{"formula": "Sr3ZrAl2O9", "sg": "P-3m1", "xc": "GGA-PBEsol", "E_f [eV atom⁻¹]": -2.91}
{"formula": "cubic calcium nitride fluoride", "sg": "Fd-3m, No. 227", "xc": "r2SCAN+D3(BJ)-ATM", "remark": "doubtful: it includes the strain energy of another functional's geometry", "E_f [eV atom⁻¹]": -2.32}
{"formula": "monoclinic ScYN2", "sg": "P2/m, No. 10", "xc": "r²SCAN", "computed E_g (direct) [eV]": 0.459}
{"formula": "pyrite platinum pernitride", "case": "-0.75% uniaxial strain along [001]", "xc": "HSE", "computed E_g (direct) [eV]": 2.677}
{"formula": "Ta2GaC MAX phase", "case": "+2.4% biaxial strain in the (0001) plane", "xc": "AM05", "mean atomic volume [A^3/atom]": 14.3}
{"formula": "tetragonal RuPt", "sg": "P4/mmm, No. 123", "case": "+3.6% shear strain between [100] and [001]", "xc": "DFT-LDA", "DOS within ~0.2 eV of E_F [states/eV per atom]": 1.306, "Fermi-surface average of v_F [10⁵ m/s]": 4.933, "strain energy [meV atom⁻¹]": 13.48, "shear stress component [GPa]": 8.434}
{"formula": "Co2PdPt5", "sg": "I4/mmm", "case": "+1.2% uniaxial strain along [001]", "xc": "r²SCAN", "a [angstrom]": 5.443, "c [angstrom]": 7.829, "density [g/cm^3]": 17.18, "⟨d_NN⟩ [angstrom]": 2.721, "shortest Pt–neighbor distance in the first coordination shell [angstrom]": 2.721, "largest Pt–ligand distance in the first coordination shell [angstrom]": 2.745}
{"formula": "tetragonal SrZnCl4", "sg": "I4_1/a, No. 88", "xc": "r2SCAN+D3(BJ)-ATM", "E_f [eV atom⁻¹]": -2.18}
{"formula": "cubic Cu3AsS4", "sg": "P-43m, No. 215", "xc": "r2SCAN+D4", "computed energy band gap [eV]": 0.00, "lab value": "Cu3AsS4 (phase not stated): band gap 1.24 eV (298 K)"}
{"formula": "rhombohedral HfNbGe2", "sg": "R-3m, No. 166", "xc": "PET-MAD-S 1.6 (machine-learned potential)", "E_f [eV atom⁻¹]": -0.42}
{"formula": "hexagonal-diamond Ge", "sg": "P63/mmc", "case": "+4.5% shear strain between [0001] and [11-20]", "xc": "B1WC", "remark": "doubtful: the run may have ended in a false, metastable or unconverged electronic or spin state", "computed E_g (direct) [eV]": 0.167}
{"formula": "ZrTa2Nb3", "sg": "P4/mmm", "xc": "GGA-PBEsol", "mean atomic volume [A^3/atom]": 18.3}
{"formula": "rhombohedral FrPtF6", "sg": "R-3m, No. 166", "xc": "SCAN", "DOS within ~0.2 eV of E_F [states/eV per atom]": 1.635}
{"formula": "cubic MgPtSn", "sg": "F-43m, No. 216", "xc": "DFT-LDA", "minimum optical phonon frequency ω_min at the Γ point (imaginary modes negative) [cm-1]": 147.9}
{"formula": "In5Al2As4Sb3", "sg": "R3m", "xc": "HISS+SOC", "remark": "doubtful: the gap is so narrow that the bands may be crossed or inverted", "computed E_g (direct) [eV]": 0.086}
{"formula": "alpha-Bi2SeO5", "case": "+1.6% biaxial strain in the (100) plane", "xc": "AK13", "computed energy band gap [eV]": 3.79}
{"formula": "LiScTe2", "sg": "P3m1", "xc": "HSE", "mean atomic volume [A^3/atom]": 28.3}
{"formula": "rhombohedral Zn3CdSSe3", "sg": "R3m, No. 160", "xc": "SevenNet-l3i5 (machine-learned potential)", "mean atomic volume [A^3/atom]": 21.8}
{"formula": "tetragonal Si7C", "sg": "I-42m, No. 121", "case": "at 10 GPa", "xc": "r²SCAN", "minimum optical phonon frequency ω_min at the Γ point (imaginary modes negative) [cm-1]": 164.7, "orientation-averaged phonon thermal conductivity at 300 K [W m-1 K-1]": 102.9, "κ_ph(300 K) perpendicular to the c axis [W m-1 K-1]": 108.0, "phonon thermal conductivity along the c-axis at 300 K [W m-1 K-1]": 92.93, "Tr(κ_L)/3 at 300 K with zero isotopic mass variance [W m-1 K-1]": 108.5}
{"formula": "monoclinic Au4SnSiBi4", "sg": "Pm, No. 6", "case": "+1.5% biaxial strain in the (001) plane", "xc": "OFR2", "DOS within ~0.2 eV of E_F [states/eV per atom]": 0.472}
{"formula": "tetragonal LiY2AuO2Te2", "sg": "P-4m2, No. 115", "case": "+2.4% uniaxial strain along [100]", "xc": "SCAN", "strain energy [meV atom⁻¹]": 4.231, "uniaxial normal stress (compression negative) [GPa]": 2.755}
{"formula": "K2HfCl2I4", "sg": "C2/m", "case": "+2.4% uniaxial strain along [001]", "xc": "GW (G0W0 from r2SCAN)", "computed energy band gap [eV]": 4.39}
{"formula": "monoclinic Ca2FeN2", "sg": "C2/m, No. 12", "xc": "GGA-PBEsol", "remark": "not the ground state", "mean atomic volume [A^3/atom]": 14.7}
{"formula": "PdS2Cl6", "sg": "P-1", "case": "at 1 GPa", "xc": "PBEsol+DMFT", "maximum dynamically screened moment of a d shell in the paramagnetic state [μ_B]": 0.017, "max. d-shell μ_inst [μ_B]": 0.810}